Computed values

formula & case & method & remark & result \\
\hline
Pbcn GeO2 (001) slab model (α-PbO2 prototype, 4 cation layers, no substrate) & clean slab, indexed to a 4.3 × 5.3 × 4.8 Å bulk cell & r2SCAN+rVV10 & not checked against measurements; it may have no barrier to the lower form; only metastable & surface energy γ (mean of both faces) 1.99 J/m2; relative energy E_rel (bulk P42/mnm rutile = 0) 810.7 meV per cation; energy relative to the most stable structure found for this film 53 meV per cation; absolute vacuum-level difference between the two surfaces 0.00 eV \\
2-atom Ag cluster on CH3-terminated Si(111), with one CH3 per top-layer Si atom & most favorable stacked or standing-up configuration & r2SCAN+rVV10 & may include a change of the surface itself & smallest Ag-Ag separation within the cluster 2.53 Å; distance to the nearest surface H atom 2.23 Å; Q_Bader of the cluster -0.03 e; total Hirshfeld spin moment of the cluster 0.0 μB; metal–support adhesion energy of the whole cluster, with the free cluster held in its adsorbed shape (positive if bound) 0.46 eV \\